Simulation summary

Calculations on the tin silver germanide SnAgGe (F-43m) with HSE06 (remark: doubtful) yield an average band velocity magnitude at E_F of 10.36 10⁵ m/s.

Calculations on MgIr2Ga intermetallic (P4/mmm) with r2SCAN (remark: doubtful) yield an average band velocity magnitude at E_F of 9.728 10⁵ m/s.

With PBEsol, we obtain for W2CrFe intermetallic (Fm-3m) (constrained to the Ta2CrFe lattice) (remark: doubtful) an average band velocity magnitude at E_F of 2.797 10⁵ m/s.

With LDA, we obtain for ZrPd2 intermetallic (I4/mmm) (constrained to the TiPd2 lattice) (remark: doubtful) an average band velocity magnitude at E_F of 3.936 10⁵ m/s.

Calculations on TiPtAuLi (I-4m2) (on the lattice of TiPtAuCu) with WC yield an average band velocity magnitude at E_F of 2.110 10⁵ m/s.

With MS1, we obtain for MgAu2Sn intermetallic (P4/mmm) (remark: doubtful) an average band velocity magnitude at E_F of 12.02 10⁵ m/s.

With PBEsol, we obtain for B2 MnPd (Pm-3m) (+5.4% shear strain between [110] and [001]) (remark: not the ground state; doubtful) an average band velocity magnitude at E_F of 4.910 10⁵ m/s.

With PBEsol, we obtain for CaSn2Bi (P4/mmm) (remark: doubtful) an average band velocity magnitude at E_F of 6.951 10⁵ m/s.